N adsorbed on clean Mo(100), coverage 1.3 nm⁻², 0.79 nm² surface cell
functional: r2SCAN+rVV10
remark: from a provisional projection; r2SCAN+rVV10's magnetism here may be an artefact
mean N-Mo ICOHP (added N bonded to 5 Mo): -3.33 eV
mean N-Mo bond order ICOBI (added N bonded to 5 Mo): 0.49